Computed values

[rigid-ion Morse (force field)] Mg5ZnO6 (C2/m), -2% biaxial strain in the (001) plane: strain energy = 8.562 meV/atom, avg. in-plane stress (+ = tension) = -7.476 GPa
[r2SCAN+D3(BJ)] SrHg2SnO5 (P3m1): mean atomic volume = 14 Å3/atom
[PBEsol] KBiHf2O6 (Pmm2), pressurized to 5 GPa: calculated lowest direct bandgap = 3.612 eV
[PBE] AlGaSe3 (R32): calculated bandgap = 0.0 eV